DFT results

Task: estimate the RPBE//rev-vdW-DF2 result for the reaction RuCp2* + O* → Ru(cyclo[CCHCHCHCH])(Cp)* + OH* on Ru(10-11).
Answer: activation barrier with respect to the separately adsorbed reactants 1.25 eV